Q: What does PET-OMat-S (machine-learned potential) give for a (010)-oriented AlInB$_{2}$Sb$_{4}$ surface (space group Cm, monoclinic) (10.1 Å thick)?
A: The specific surface energy is 0.3 J m-2.

Q: What does rSCAN give for a (100)-oriented GeSi$_{3}$ surface (space group Fmm2, orthorhombic) (11.7 Å slab, dangling bonds saturated with H) (remark: doubtful: it includes the strain energy of another functional's geometry)?
A: The excess energy per unit surface area vs. the bulk and free H$_{2}$ molecules is 0.195 J m-2.

Task: estimate the DFT-r2SCAN result for BaSrZr2O6 (space group P4/mmm).
Answer: V/N 15 Å³/atom

Q: What does DFT-PBE give for the Ge$_\text{i}^{×}$ defect in SnGeSi$_{10}$ (space group Cm, monoclinic) (36 atoms per supercell, pure elements as reference) (remark: doubtful: it includes the strain energy of another functional's geometry)?
A: The E$_{form}$ is 3.4 eV.